When WNi₆In in P4/mmm is calculated with HSE06 (remark: doubtful: it includes the strain energy of another functional's geometry), the E_form is 0.01 eV/atom.
When IrNi₄ in I4/m is calculated with PBEsol, the V/N is 11.1 Å³ per atom.
When TeS₂ in C2 (+1.2% (100) biaxial strain) is calculated with r2SCAN+D3(BJ), the energy difference ΔE with respect to the unstrained lattice is 1.171 meV per atom and the average in-plane stress (σ_xx + σ_yy)/2 (tensile > 0) is 0.601 GPa.
When PtAu₅ in C2/m (external pressure of 12 GPa) is calculated with r2SCAN+SOC, the computed energy band gap is 0.00 eV.
When IrNi2InB in P4/mmm is calculated with r²SCAN, the E_form is -0.21 eV/atom.
When SrNi₂Si₂N in I4/mmm is calculated with r²SCAN (remark: without LO-TO splitting), the highest optical phonon frequency at Γ is 941 1/cm.
When Mo2PtAu in Cmmm is calculated with MACE-MPA-0 (machine-learned potential), the softest optical mode frequency at q = 0 (negative if unstable) is -57.71 1/cm.
When In₃Ga₅Se₅S₃ in P3m1 (+1.5% biaxial strain parallel to (0001), zero out-of-plane strain) is calculated with LDA, the computed minimum direct band gap is 0.414 eV.
When In₃AlSbP₃ in Pmm2 is calculated with r²SCAN, the softest optical mode frequency at q = 0 (negative if unstable) is 62.67 1/cm.
We ran HSE06 on NaScBi2O6 in R3 (-1.5% biaxial strain in the (0001) plane) and found that its computed minimum direct band gap is 1.913 eV.
When Ca₃CdO₄ in Pm3̄m is calculated with PBEsol, the conduction-band effective mass is 0.24 mₑ.
When TiTa₄ in R3̄m is calculated with mBEEF, the electronic density of states near the Fermi level (within about 0.2 eV) is 1.417 states/eV per atom.
We ran PBEsol on Cu3TaS3Se in R3m and found that its static dielectric constant is 7.0.
We ran optPBE-vdW on Mo₄InGeC₂ in P6̄m2 and found that its V/N is 14.3 Å³ per atom.
When K₃Y₂LuTe₆ in C2/m is calculated with r²SCAN, the static dielectric constant is 11.7.
When InAl6Sb3As4 in C2/m (at 2 GPa) is calculated with PBEsol, the V/N is 20.3 Å³ per atom.